{"formula": "clean W(110) surface", "case": "reaction Mo(CO)6 → Mo(CO)5* + CO* at a full inhibitor layer of butanal (bound by butanal → C4H7O* + ½ H2; 4.0 per nm²), A = 1.48 nm², P = 10 Pa", "xc": "transition-state theory on r²SCAN+rVV10", "remark": "not checked against measurements; from a constrained structure, not a true saddle; the inhibitors move aside, over an unknown barrier; with estimated vibrations", "Arrhenius activation energy of the reaction from the adsorbed state at 250 °C [eV]": 1.01, "lg(A/s⁻¹) for the forward reaction of the adsorbed reactant, T = 250 °C": 10.0, "common logarithm of the forward reaction rate coefficient (per second, from the adsorbed state) at 250 °C": 0.3, "base-10 logarithm of the reverse rate coefficient in s⁻¹ at 250 °C": -0.7, "base-10 logarithm of the per-site forward rate in s⁻¹ at 250 °C, assuming no reverse reaction": -9.2}
{"formula": "a-SiO2 slab with 4.1 surface OH per nm²", "case": "reaction Mo(CO)6 → Mo(CO)5* + CO at a full inhibitor layer of benzotriazole (bound by benzotriazole + OH* → C6H4N3* + H2O; 2.1 per nm²), less one molecule per cell,, A = 1.45 nm², P = 10 Pa", "xc": "transition-state theory on ωB97M-V//r²SCAN+rVV10", "remark": "not checked against measurements; one patch of a glass that a learned potential made; the reference layer relaxed to a lower form; the slab has a lower form; with estimated vibrations", "Arrhenius activation energy of the reaction from the adsorbed state at 250 °C [eV]": 1.25, "common logarithm of the forward reaction rate coefficient (per second, from the adsorbed state) at 250 °C": 0.8, "base-10 logarithm of the reverse rate coefficient in s⁻¹ at 250 °C": 5.7, "Arrhenius-form activation energy for release of the gaseous product from the surface at 250 °C [eV]": 0.20, "log10(k_des/s⁻¹) of the gaseous product at 250 °C": 11.6, "log10 of the reactive uptake coefficient at 250 °C": -10.6}
{"formula": "amorphous Al2O3 with 7.2 OH per nm²", "case": "reaction Mo(MeCp)(CO)2(NO) → Mo(MeCp)(CO)(NO)* + CO (Mo(MeCp)(CO)2(NO) = dicarbonyl(methylcyclopentadienyl)(nitrosyl)molybdenum) at a full inhibitor layer of bis(dimethylamino)dimethylsilane (bound by SiMe2(NMe2)2 + H* → SiC4H12N* + C2H7N; 1.8 per nm²), less one molecule per cell,, 1.11 nm² cell, gas at 10 Pa", "xc": "transition-state theory on rev-vdW-DF2//r²SCAN+rVV10", "remark": "not checked against measurements; an unconfirmed saddle; one patch of a glass that a learned potential made; the slab has a lower form; with estimated vibrations", "Arrhenius activation energy of the reaction from the adsorbed state at 250 °C [eV]": 1.43, "common logarithm of the forward reaction rate coefficient (per second, from the adsorbed state) at 250 °C": -0.7, "base-10 logarithm of the reverse rate coefficient in s⁻¹ at 250 °C": 5.9, "log10 of the reactive uptake coefficient at 250 °C": -11.9}
{"formula": "hydroxylated m-ZrO2(-111) with 4.5 × 10¹⁴ bridging OH/cm²", "case": "reaction O-H* + MoO2Cl2 → O-MoO2Cl* + HCl at a full inhibitor layer of acetylacetone (enol) (bound by Hacac + OH* → C5H7O2* + H2O; 3.0 per nm²), A = 1.33 nm², P = 10 Pa", "xc": "transition-state theory on ωB97M-V//r²SCAN+rVV10", "remark": "not checked against measurements; with estimated vibrations", "Arrhenius activation energy of the reaction from the adsorbed state at 400 °C [eV]": 1.28, "common logarithm of the forward reaction rate coefficient (per second, from the adsorbed state) at 400 °C": 3.6, "base-10 logarithm of the reverse rate coefficient in s⁻¹ at 400 °C": 5.4, "Arrhenius-form activation energy for release of the gaseous product from the surface at 400 °C [eV]": 0.40, "log10(k_des/s⁻¹) of the gaseous product at 400 °C": 12.2, "log10 of the reactive uptake coefficient at 400 °C": -8.0}
{"formula": "clean Mo(110) surface", "case": "reaction Mo(NMe2)4 → Mo(NMe2)3* + NMe2* (Mo(NMe2)4 = tetrakis(dimethylamido)molybdenum) at a full inhibitor layer of acetic acid (bound by AcOH → C2H3O* + O* + ½ H2; 3.9 per nm²), less one molecule per cell,, A = 1.54 nm², P = 10 Pa", "xc": "transition-state theory on optB88-vdW//r²SCAN+rVV10", "remark": "not checked against measurements; each molecule is taken to wait as the bound ion; its electronic state is in doubt; the adsorbed precursor is ionized, so this holds only at about one per cell; with estimated vibrations", "Arrhenius activation energy of the reaction from the adsorbed state at 250 °C [eV]": 0.34, "common logarithm of the forward reaction rate coefficient (per second, from the adsorbed state) at 250 °C": 6.2, "base-10 logarithm of the per-site forward rate in s⁻¹ at 250 °C, assuming no reverse reaction": 4.1}
{"formula": "non-crystalline Si3N4 with 4.3 surface NH2 and 4.3 surface NH per square nanometer", "case": "reaction [C5H7O2]* + Ru(C6H6)(chd) → [C5H7O2]Ru(C6H6)* + chd (Ru(C6H6)(chd) = (benzene)(1,3-cyclohexadiene)ruthenium) at a full inhibitor layer of acetylacetone (enol) (bound by Hacac + NH2* → C5H7O2* + NH3; 3.4 per nm²), A = 1.16 nm², P = 10 Pa", "xc": "transition-state theory on rev-vdW-DF2//r²SCAN+rVV10", "remark": "not checked against measurements; from a constrained structure, not a true saddle; its edge-sharing tetrahedra may be unusually reactive; one patch of a glass that a learned potential made; the products lie above the transition state; the slab has a lower form; with estimated vibrations", "Arrhenius activation energy of the reaction from the adsorbed state at 250 °C [eV]": 2.66, "common logarithm of the forward reaction rate coefficient (per second, from the adsorbed state) at 250 °C": -12.4, "log10 of the reactive uptake coefficient at 250 °C": -28.5}
{"formula": "clean Cu(111) surface", "case": "reaction HfCp(NMe2)3 → C11H22HfN3* + H* (by C-H scission; HfCp(NMe2)3 = (cyclopentadienyl)tris(dimethylamido)hafnium) at a full inhibitor layer of diethyl sulfide (bound by Et2S → C4H9S* + ½ H2; 2.7 per nm²), less one molecule per cell,, A = 1.48 nm², P = 10 Pa", "xc": "transition-state theory on r²SCAN+rVV10", "remark": "not checked against measurements; an unconfirmed saddle; with estimated vibrations", "Arrhenius activation energy of the reaction from the adsorbed state at 250 °C [eV]": 0.69, "lg(A/s⁻¹) for the forward reaction of the adsorbed reactant, T = 250 °C": 12.7, "common logarithm of the forward reaction rate coefficient (per second, from the adsorbed state) at 250 °C": 6.1, "base-10 logarithm of the reverse rate coefficient in s⁻¹ at 250 °C": 10.3, "log10 of the reactive uptake coefficient at 250 °C": -4.6}
{"formula": "a-InGaZnO4 slab with 6.9 surface OH per nm²", "case": "reaction Ru(tmm)(CO)3 → Ru(tmm)(CO)2* + CO (Ru(tmm)(CO)3 = tricarbonyl(trimethylenemethane)ruthenium) at a full inhibitor layer of (dimethylamino)trimethylsilane (bound by SiMe3(NMe2) + H* → SiC3H9* + C2H7N; 3.4 per nm²), less one molecule per cell,, A = 1.16 nm², P = 10 Pa", "xc": "transition-state theory on r²SCAN+rVV10", "remark": "not checked against measurements; from a constrained structure, not a true saddle; one patch of a glass that a learned potential made; the slab has a lower form; with estimated vibrations", "Arrhenius activation energy of the reaction from the adsorbed state at 250 °C [eV]": 2.40, "lg(A/s⁻¹) for the forward reaction of the adsorbed reactant, T = 250 °C": 13.1, "common logarithm of the forward reaction rate coefficient (per second, from the adsorbed state) at 250 °C": -10.0, "base-10 logarithm of the reverse rate coefficient in s⁻¹ at 250 °C": 10.4, "log10 of the reactive uptake coefficient at 250 °C": -22.8}
{"formula": "bare Ru(0001)", "case": "reaction Ru(EtCp)(NC4H4) → C11H12NRu* + H* (by C-H scission; Ru(EtCp)(NC4H4) = (ethylcyclopentadienyl)(pyrrolyl)ruthenium) at a full inhibitor layer of acetic acid (bound by AcOH → C2H3O2* + ½ H2; 7.6 per nm²), 1.57 nm² cell, gas at 10 Pa", "xc": "transition-state theory on rev-vdW-DF2//r²SCAN+rVV10", "remark": "not checked against measurements; an inhibitor lifts off the surface, over an unknown barrier; from a constrained structure, not a true saddle; includes a rearrangement of the surface; the inhibitors move aside, over an unknown barrier; with estimated vibrations", "Arrhenius activation energy of the reaction from the adsorbed state at 250 °C [eV]": 6.05, "common logarithm of the forward reaction rate coefficient (per second, from the adsorbed state) at 250 °C": -45.6, "log10 of the reactive uptake coefficient at 250 °C": -60.2}
{"formula": "pristine (100) surface of TiN", "case": "reaction [C4H7O]* + Mo(PhEt)2 → [C4H7O]Mo(PhEt)* + PhEt (Mo(PhEt)2 = bis(ethylbenzene)molybdenum) at a full inhibitor layer of butanal (bound by butanal → C4H7O* + ½ H2; 5.6 per nm²), less one molecule per cell,, A = 1.78 nm², P = 10 Pa", "xc": "transition-state theory on optB88-vdW//r²SCAN+rVV10", "remark": "not checked against measurements; from a constrained structure, not a true saddle; the true top may be higher; with estimated vibrations", "Arrhenius activation energy of the reaction from the adsorbed state at 250 °C [eV]": 1.35, "common logarithm of the forward reaction rate coefficient (per second, from the adsorbed state) at 250 °C": -0.2, "log10 of the reactive uptake coefficient at 250 °C": -13.5}
{"formula": "amorphous HfO2 with 6.7 OH per nm²", "case": "reaction O-H* + HfCp(NMe2)3 → O-Hf(C5H5)(NMe2)2* + HNMe2 (HfCp(NMe2)3 = (cyclopentadienyl)tris(dimethylamido)hafnium) at a full inhibitor layer of hexafluoroacetylacetone (enol) (bound by Hhfac + OH* → C5HO2F6* + H2O; 2.5 per nm²), less one molecule per cell,, 1.19 nm² cell, gas at 10 Pa", "xc": "transition-state theory on optB88-vdW//r²SCAN+rVV10", "remark": "not checked against measurements; from a constrained structure, not a true saddle; one patch of a glass that a learned potential made; the reference layer relaxed to a lower form; with estimated vibrations", "Arrhenius activation energy of the reaction from the adsorbed state at 250 °C [eV]": 0.97, "common logarithm of the forward reaction rate coefficient (per second, from the adsorbed state) at 250 °C": -1.2, "base-10 logarithm of the reverse rate coefficient in s⁻¹ at 250 °C": 4.5, "log10 of the reactive uptake coefficient at 250 °C": -8.7}